DFT results

Within r2SCAN meta-GGA, CuCaH$_2$ (space group P4/mmm) is found to have a theoretical density of 3.96 g/cm³, a signed distance to the hull of all other phases (positive above) of 198 meV/atom and a density of states at the Fermi level of 0.22 per eV per atom.